amorphous oxide of Ga and Zn in the atomic ratio 2:1, O atom (bonded to 2 Ga and 1 Zn at 1.85 to 2.02 Å), quenched structure 4, no defects by LAK on r2SCAN geometries (remark: such values missed their lab check; a learned potential made the glass) => quadrupole coupling C_Q of ¹⁷O 4.50 MHz
amorphous oxide of In and Ga in the atomic ratio 2:1, O atom (bonded to 2 In and 2 Ga; 3.35 Å from the defect) at an O vacancy (charge +2; the missing O was bonded to 2 In and 1 Ga; nearest metals Ga at 2.6 Å, In at 2.6 Å, In at 2.8 Å, In at 3.2 Å and In at 3.4 Å) by r2SCAN (remark: such values missed their lab check; a learned potential made the glass; includes a lasting rearrangement of the glass) => quadrupole coupling C_Q of ¹⁷O 2.63 MHz, field-gradient asymmetry η 0.88
a-InGaZnO4 (cooling rate 3 K/ps), O atom (bonded to 2 In and 2 Ga; 2.96 Å from the defect) at an O vacancy holding one H (charge -1; as H on metal; the missing O was bonded to 1 In, 1 Ga and 1 Zn; nearest metals Zn at 1.7 Å, In at 2.0 Å, Ga at 2.6 Å, Ga at 3.4 Å and Ga at 3.6 Å) by r2SCAN (remark: such values missed their lab check; a learned potential made the glass; metals trap two of the electrons, and in HSE06 such forms are almost never as stable as charge +1) => quadrupole coupling C_Q of ¹⁷O -2.57 MHz, field-gradient asymmetry η 0.73
amorphous oxide with a metal composition of In:Ga:Zn = 5:1:6, O atom (bonded to 2 In and 1 Ga; 3.93 Å from the defect) at an O vacancy with one H 2.7 Å away (charge -1; as H on metal; the missing O was bonded to 1 In, 1 Ga and 1 Zn; the metals nearest to the vacant site are Ga at 1.6 Å, Zn at 1.7 Å, In at 2.3 Å, Zn at 3.2 Å and Zn at 3.7 Å) by LAK on r2SCAN geometries (remark: such values missed their lab check; a learned potential made the glass; it may ionize in a larger cell; metals trap two of the electrons, and in HSE06 such forms are almost never as stable as charge +1) => quadrupole coupling C_Q of ¹⁷O 4.37 MHz
amorphous oxide of In and Zn in the atomic ratio 1:3, O atom (bonded to 4 Zn; 3.40 Å from the defect) at an O vacancy (charge 0; the missing O was bonded to 2 In and 2 Zn; nearest metals Zn at 1.8 Å, In at 2.2 Å, In at 2.2 Å, Zn at 2.4 Å and Zn at 3.1 Å) by LAK on r2SCAN geometries (remark: such values missed their lab check; a learned potential made the glass; it may ionize in a larger cell) => quadrupole coupling C_Q of ¹⁷O -2.54 MHz
amorphous oxide of Ga and Zn in the atomic ratio 1:5, O atom (bonded to 1 Ga and 3 Zn at 1.83 to 2.14 Å), quenched structure 3, no defects by LAK on r2SCAN geometries (remark: such values missed their lab check; a learned potential made the glass) => quadrupole coupling C_Q of ¹⁷O -2.35 MHz
amorphous oxide of In and Ga in the atomic ratio 1:1, O atom (bonded to 4 Ga at 1.85 to 2.25 Å), quenched structure 5, no defects by LAK on r2SCAN geometries (remark: such values missed their lab check; a learned potential made the glass) => quadrupole coupling C_Q of ¹⁷O 3.59 MHz
amorphous oxide with a metal composition of In:Ga:Zn = 5:1:3, O atom (bonded to 2 In and 1 Ga; 2.99 Å from the defect) at an O vacancy holding one H (charge -1; as H on metal; the missing O was bonded to 4 In; nearest metals In at 1.8 Å, In at 1.9 Å, In at 2.1 Å, In at 2.8 Å and Ga at 3.7 Å) by r2SCAN (remark: such values missed their lab check; a learned potential made the glass; it may ionize in a larger cell; metals trap two of the electrons, and in HSE06 such forms are almost never as stable as charge +1) => quadrupole coupling C_Q of ¹⁷O 4.74 MHz, field-gradient asymmetry η 0.43
amorphous oxide with a metal composition of In:Ga:Zn = 1:1:2, O atom (bonded to 1 In, 1 Ga and 1 Zn; to 1 In, 1 Ga and 2 Zn without the defect; 2.54 Å from the defect) at an O vacancy (charge 0; the missing O was bonded to 2 In, 1 Ga and 1 Zn; nearest metals Ga at 1.6 Å, In at 1.9 Å, Zn at 2.3 Å, In at 2.7 Å and Ga at 3.0 Å) by r2SCAN (remark: such values missed their lab check; a learned potential made the glass; includes a lasting rearrangement of the glass) => quadrupole coupling C_Q of ¹⁷O 5.23 MHz, field-gradient asymmetry η 0.41
amorphous oxide of In and Ga in the atomic ratio 1:5, O atom (bonded to 3 Ga at 1.88 to 1.98 Å), quenched structure 7, no defects by r2SCAN with semicore states (remark: such values missed their lab check; a learned potential made the glass) => quadrupole coupling C_Q of ¹⁷O 4.04 MHz
amorphous oxide of In and Ga in the atomic ratio 1:2, O atom (bonded to 2 In and 1 Ga; 3.31 Å from the defect) at interstitial H (charge -1; as a hydroxyl; nearest metals Ga at 2.4 Å, Ga at 2.4 Å, Ga at 2.5 Å, Ga at 2.7 Å and In at 2.9 Å) by HSE06 on r2SCAN geometries (remark: such values missed their lab check; a learned potential made the glass; metals trap two of the electrons, and in HSE06 such forms are almost never as stable as charge +1; includes a lasting rearrangement of the glass) => quadrupole coupling C_Q of ¹⁷O 5.07 MHz
amorphous oxide of In and Zn in the atomic ratio 1:1, O atom (bonded to 1 In and 3 Zn; 2.98 Å from the defect) at an O vacancy (charge 0; the missing O was bonded to 1 In and 2 Zn; nearest metals In at 1.2 Å, Zn at 1.8 Å, Zn at 1.8 Å, In at 3.4 Å and Zn at 3.5 Å) by HSE06 on r2SCAN geometries (remark: such values missed their lab check; a learned potential made the glass) => quadrupole coupling C_Q of ¹⁷O -1.27 MHz